Calculated properties

monoclinic intermetallic Ru2Ir3Co2 in C2/m by r²SCAN => volume per atom 13 Å³ per atom
orthorhombic intermetallic RuNi5 in Pmmn, (010) surface plane, film thickness 11.2 Å by GGA-PBEsol => surface formation energy 2.5 J m-2
Ga3NPSb in Cm by GAM (remark: doubtful: it includes the strain energy of another functional's geometry) => ΔH_f 0.0 eV/atom
monoclinic rubidium potassium silver arsenide (RbKAgAs) in P2_1/m by GGA-PBEsol => bulk modulus B 22 GPa